Relaxed structures from a DFT study of atomic Zn adsorbed on Ru(0001) precovered with 15.7 Zn per nm²

They can include metastable forms and reference structures, such as a clean host or a free molecule. Learned potentials proposed many of the starting structures, and made any amorphous part.

A slab (Ru100Zn26), relaxed in rev-vdW-DF2 with the first 50 atoms held:
126
Lattice="13.5531 0 0 -6.7765 11.7373 0 0 0 22.5" pbc="T T F"
Ru 0 1.565 6
Ru 2.711 1.565 6
Ru 5.421 1.565 6
Ru 8.132 1.565 6
Ru 10.842 1.565 6
Ru -1.355 3.912 6
Ru 1.355 3.912 6
Ru 4.066 3.912 6
Ru 6.777 3.912 6
Ru 9.487 3.912 6
Ru -2.711 6.26 6
Ru 0 6.26 6
Ru 2.711 6.26 6
Ru 5.421 6.26 6
Ru 8.132 6.26 6
Ru -4.066 8.607 6
Ru -1.355 8.607 6
Ru 1.355 8.607 6
Ru 4.066 8.607 6
Ru 6.776 8.607 6
Ru -5.421 10.955 6
Ru -2.711 10.955 6
Ru 0 10.955 6
Ru 2.711 10.955 6
Ru 5.421 10.955 6
Ru 1.355 0.782 8.138
Ru 4.066 0.782 8.138
Ru 6.777 0.782 8.138
Ru 9.487 0.782 8.138
Ru 12.198 0.782 8.138
Ru 0 3.13 8.138
Ru 2.711 3.13 8.138
Ru 5.421 3.13 8.138
Ru 8.132 3.13 8.138
Ru 10.843 3.13 8.138
Ru -1.355 5.477 8.138
Ru 1.355 5.477 8.138
Ru 4.066 5.477 8.138
Ru 6.777 5.477 8.138
Ru 9.487 5.477 8.138
Ru -2.711 7.825 8.138
Ru 0 7.825 8.138
Ru 2.711 7.825 8.138
Ru 5.421 7.825 8.138
Ru 8.132 7.825 8.138
Ru -4.066 10.172 8.138
Ru -1.355 10.172 8.138
Ru 1.355 10.172 8.138
Ru 4.066 10.172 8.138
Ru 6.777 10.172 8.138
Ru 0 1.567 10.265
Ru 2.71 1.567 10.265
Ru 5.42 1.565 10.261
Ru 8.131 1.567 10.261
Ru 10.842 1.565 10.26
Ru -1.355 3.912 10.26
Ru 1.355 3.912 10.268
Ru 4.065 3.912 10.26
Ru 6.777 3.912 10.261
Ru 9.486 3.912 10.261
Ru -2.712 6.261 10.26
Ru 0 6.26 10.266
Ru 2.709 6.261 10.266
Ru 5.421 6.261 10.26
Ru 8.131 6.261 10.261
Ru -4.066 8.607 10.265
Ru -1.357 8.608 10.268
Ru 1.355 8.607 10.266
Ru 4.066 8.608 10.268
Ru 6.775 8.607 10.265
Ru -5.422 10.955 10.261
Ru -2.711 10.955 10.265
Ru -0.002 10.955 10.26
Ru 2.711 10.955 10.26
Ru 5.42 10.954 10.265
Ru 1.356 0.782 12.362
Ru 4.067 0.782 12.362
Ru 6.778 0.784 12.359
Ru 9.489 0.784 12.359
Ru 12.197 0.783 12.361
Ru -0.003 3.129 12.362
Ru 2.715 3.129 12.362
Ru 5.424 3.129 12.359
Ru 8.133 3.129 12.36
Ru 10.842 3.128 12.359
Ru -1.365 5.471 12.351
Ru 1.356 5.481 12.38
Ru 4.077 5.471 12.351
Ru 6.779 5.476 12.359
Ru 9.487 5.476 12.359
Ru -2.712 7.823 12.361
Ru 0.004 7.823 12.38
Ru 2.708 7.823 12.38
Ru 5.424 7.822 12.362
Ru 8.133 7.824 12.362
Ru -4.065 10.172 12.362
Ru -1.354 10.175 12.361
Ru 1.356 10.184 12.351
Ru 4.066 10.175 12.362
Ru 6.777 10.172 12.362
Zn -0.092 6.207 14.535
Zn 2.801 6.207 14.534
Zn 1.354 8.714 14.535
Zn -0.002 1.557 14.558
Zn 2.71 1.557 14.557
Zn 5.421 1.565 14.556
Zn 8.132 1.573 14.555
Zn 10.842 1.565 14.559
Zn -1.376 3.884 14.555
Zn 1.355 3.88 14.551
Zn 4.085 3.885 14.555
Zn 6.783 3.909 14.555
Zn 9.481 3.908 14.555
Zn -2.745 6.258 14.555
Zn 5.454 6.257 14.555
Zn 8.131 6.26 14.556
Zn -4.074 8.612 14.557
Zn -1.383 8.623 14.552
Zn 4.093 8.624 14.551
Zn 6.783 8.611 14.557
Zn -5.422 10.956 14.554
Zn -2.718 10.959 14.557
Zn -0.016 10.985 14.555
Zn 2.725 10.987 14.555
Zn 5.427 10.96 14.558
Zn 1.354 7.044 16.502

A slab (Ru100Zn26), relaxed in rev-vdW-DF2 with the first 50 atoms held:
126
Lattice="13.5531 0 0 -6.7765 11.7373 0 0 0 22.5" pbc="T T F"
Ru 0 1.565 6
Ru 2.711 1.565 6
Ru 5.421 1.565 6
Ru 8.132 1.565 6
Ru 10.842 1.565 6
Ru -1.355 3.912 6
Ru 1.355 3.912 6
Ru 4.066 3.912 6
Ru 6.777 3.912 6
Ru 9.487 3.912 6
Ru -2.711 6.26 6
Ru 0 6.26 6
Ru 2.711 6.26 6
Ru 5.421 6.26 6
Ru 8.132 6.26 6
Ru -4.066 8.607 6
Ru -1.355 8.607 6
Ru 1.355 8.607 6
Ru 4.066 8.607 6
Ru 6.776 8.607 6
Ru -5.421 10.955 6
Ru -2.711 10.955 6
Ru 0 10.955 6
Ru 2.711 10.955 6
Ru 5.421 10.955 6
Ru 1.355 0.782 8.138
Ru 4.066 0.782 8.138
Ru 6.777 0.782 8.138
Ru 9.487 0.782 8.138
Ru 12.198 0.782 8.138
Ru 0 3.13 8.138
Ru 2.711 3.13 8.138
Ru 5.421 3.13 8.138
Ru 8.132 3.13 8.138
Ru 10.843 3.13 8.138
Ru -1.355 5.477 8.138
Ru 1.355 5.477 8.138
Ru 4.066 5.477 8.138
Ru 6.777 5.477 8.138
Ru 9.487 5.477 8.138
Ru -2.711 7.825 8.138
Ru 0 7.825 8.138
Ru 2.711 7.825 8.138
Ru 5.421 7.825 8.138
Ru 8.132 7.825 8.138
Ru -4.066 10.172 8.138
Ru -1.355 10.172 8.138
Ru 1.355 10.172 8.138
Ru 4.066 10.172 8.138
Ru 6.777 10.172 8.138
Ru -0.001 1.566 10.266
Ru 2.709 1.565 10.264
Ru 5.421 1.565 10.263
Ru 8.131 1.566 10.267
Ru 10.842 1.564 10.258
Ru -1.355 3.914 10.262
Ru 1.355 3.913 10.262
Ru 4.065 3.913 10.264
Ru 6.776 3.913 10.263
Ru 9.486 3.914 10.263
Ru -2.711 6.26 10.263
Ru -0.002 6.259 10.262
Ru 2.71 6.26 10.266
Ru 5.422 6.261 10.266
Ru 8.133 6.259 10.262
Ru -4.065 8.607 10.262
Ru -1.357 8.607 10.263
Ru 1.355 8.608 10.258
Ru 4.065 8.608 10.265
Ru 6.776 8.608 10.259
Ru -5.422 10.954 10.266
Ru -2.711 10.955 10.263
Ru -0.001 10.955 10.267
Ru 2.711 10.955 10.265
Ru 5.42 10.955 10.265
Ru 1.356 0.782 12.364
Ru 4.066 0.782 12.362
Ru 6.777 0.782 12.364
Ru 9.487 0.787 12.36
Ru 12.198 0.787 12.36
Ru 0.001 3.132 12.361
Ru 2.71 3.13 12.362
Ru 5.422 3.13 12.362
Ru 8.132 3.131 12.361
Ru 10.844 3.131 12.359
Ru -1.355 5.477 12.363
Ru 1.354 5.476 12.361
Ru 4.066 5.477 12.364
Ru 6.78 5.476 12.361
Ru 9.489 5.477 12.363
Ru -2.71 7.823 12.363
Ru 0 7.823 12.359
Ru 2.707 7.822 12.36
Ru 5.427 7.822 12.36
Ru 8.134 7.824 12.358
Ru -4.063 10.17 12.361
Ru -1.356 10.171 12.361
Ru 1.352 10.17 12.36
Ru 4.067 10.172 12.39
Ru 6.782 10.169 12.36
Zn 4.065 8.498 14.531
Zn 2.617 11.009 14.532
Zn 5.515 11.01 14.531
Zn 0.019 1.596 14.56
Zn 2.717 1.57 14.557
Zn 5.413 1.57 14.557
Zn 8.112 1.594 14.56
Zn 10.841 1.585 14.551
Zn -1.356 3.919 14.558
Zn 1.353 3.914 14.561
Zn 4.065 3.904 14.557
Zn 6.777 3.913 14.559
Zn 9.488 3.918 14.556
Zn 2.693 6.228 14.56
Zn 5.436 6.228 14.559
Zn -2.71 6.26 14.557
Zn -0.006 6.257 14.558
Zn 8.137 6.258 14.557
Zn -4.062 8.604 14.557
Zn -1.36 8.604 14.556
Zn 1.337 8.598 14.551
Zn 6.794 8.598 14.552
Zn -5.386 10.957 14.559
Zn -2.711 10.954 14.559
Zn -0.035 10.958 14.56
Zn 4.07 10.17 16.521
